At the r2SCAN on HSE06 geometries level, a hafnium substitutional on aluminum complexed with a hafnium substitutional on aluminum (Hf<sub>Al</sub>–Hf<sub>Al</sub>) in wurtzite aluminum nitride (charge +1, spin 1/2, about Cs symmetry, nucleus: N with 2 Al at 1.85 to 1.87 Å and 2 Hf at 2.05 Å, 2.05 Å from the atom with the most spin) shows a quadrupole coupling eQVzz/h of ¹⁴N of 0.89 MHz and a net spin on the atom (in its Voronoi cell) of 0.068 electrons.
At the r2SCAN+rVV10//rev-vdW-DF2 level, Hf(NH<sub>3</sub>)Cl* → Hf(NH<sub>2</sub>)Cl* + H* on Hf/N-terminated HfN(100) (remark: this method puts whole depositions too far uphill) shows a reaction energy (each species adsorbed separately) of -2.00 eV.
According to r2SCAN+rVV10, the reaction Sn-O + HBr → Sn-Br + H-O of one molecule with one Sn-O bond in amorphous SnO2 (at one 2.17 Å bond picked as typical, with the attacked Sn bonded to 6 O, and the leaving O to 3 Sn at angles of 101° and 106° to the bond) (remark: a learned potential made the glass) has a calculated gap of the cell at Γ (before the molecule comes) of 1.26 eV.
At the rev-vdW-DF2 level, HCl on the (101) face of Al/Cu-terminated θ-CuAl<sub>2</sub> shows a Cl-H bond length within the adsorbate of 1.33 Å.
According to DD-PBE0 on HSE06 geometries, a tantalum substitutional on hafnium complexed with an yttrium substitutional on hafnium (Ta<sub>Hf</sub>–Y<sub>Hf</sub>) in polar orthorhombic hafnium oxide [Pca2<sub>1</sub>, orthorhombic] (charge -1, spin 1/2, about C1 symmetry, nucleus: Hf with 7 O at 2.03 to 2.24 Å, 3.39 Å from the atom with the most spin) (remark: the electron may be partly the host's own) has a net spin on the atom (in its Voronoi cell) of 0.007 electrons.
According to r2SCAN+rVV10, a Cl atom (in Cl4Mo; bonded to Mo; Cl-Mo 2.31 Å) of the adsorbed product of the step MoCl5 → MoCl4* + Cl* on adsorbate-free Au(111) (surface coverage 0.86 nm⁻²) (remark: the real surface's full reconstruction is left out; the product may have lower forms) has a height above the adsorbate-free surface's top heavy atom of 2.8 Å.
According to LAK on r2SCAN geometries, an O atom (bonded to 4 Zn; 2.59 Å from the defect) at interstitial H (charge -1; as H on metal; nearest metals Zn at 1.8 Å, Zn at 1.8 Å, Zn at 2.6 Å, Zn at 2.8 Å and Zn at 2.8 Å) in amorphous Ga-Zn-O with Ga:Zn = 1:5 (remark: such values missed their lab check; a learned potential made the glass; usually not the lowest form at this charge) has a quadrupole coupling C_Q of ¹⁷O of -1.73 MHz.
At the HSE06 level, an O-vacancy–N complex near the interface of SiO<sub>2</sub> on the basal polar faces of 4H-SiC (depth 0.9 Å in a-SiO<sub>2</sub> from interface 1, on Si-face 4H-SiC (0001)) (remark: one site in one model; this method missed its lab check) shows an isotropic N-14 hyperfine coupling of the atom with the most spin (charge state 0) of 23.7 MHz.